DFT results

ordered Ge0.5Si0.5 (space group C2/m) by r2SCAN → germanium 4s occupation number per atom 1.3, occupied Ge 4s band center relative to the valence band maximum -9.06 eV, germanium 4p occupation number per atom 2.8, occupied Ge 4p band center relative to the valence band maximum -3.40 eV, silicon 3p occupation number per atom 2.7, occupied Si 3p band center relative to the valence band maximum -3.51 eV
Ba5InSe6 (space group C2/m) by r²SCAN+rVV10 → barium 5p occupation number per atom 6.0, occupied Ba 5p band center relative to the valence band maximum -12.98 eV, indium 5s occupation number per atom 1.5, occupied In 5s band center relative to the valence band maximum -3.95 eV, indium 5p occupation number per atom 1.4, selenium 4p occupation number per atom 5.3